According to HSE06, NaTaN2 (space group R-3m) has a calculated lowest direct bandgap of 2.92 eV.
At the an independent-particle absorption spectrum (r²SCAN+rVV10, shifted to HSE06's gap) level, monoclinic SiTeS (space group P2_1/c) shows a calculated offset of the absorption edge above E_g of 0.14 eV, a 589 nm birefringence of 0.360 and a n(589 nm) of 2.66.
According to r2SCAN, Mg4GeN4 (space group P-1) has a formation enthalpy of -0.8 eV atom⁻¹.
According to r²SCAN+rVV10, BaLa2PdO5 (space group P4/mbm) has a theoretical density of 7.18 g cm⁻³, a decomposition energy (negative if stable) of -35 meV atom⁻¹ and an energy of cohesion of 6.22 eV atom⁻¹.